First-principles data

At the PBEsol level, Ga₂AlP₃ in C222 shows a computed E_g of 1.47 eV.

At the HSE06 level, ordered Sn₀.₄Ge₀.₆S₀.₂Te₀.₈ in Cm shows a strong-absorption onset (α = 10 μm⁻¹) of 0.998 eV, a R at 589 nm of 73.13 %, a refractive index at 589 nm of 5.288, a 589 nm extinction coefficient of 6.259, a refractive index at 193 nm of 1.224 and a 193 nm extinction coefficient of 2.311.

According to PBEsol, MnNi₂Cu (100) in I4/mmm (7.2 Å film) has an electron work function of 4.66 eV.

According to PBEsol, Ni₂Se₃ (0001) in R3̄c (5.2 Å film) has a density of electronic states g(E) within roughly 0.4 eV on either side of the Fermi level of 0.843 states/eV per atom, a spin polarization near the Fermi level of -14.44 % and a largest atomic spin magnetic moment of 0.677 μ_B.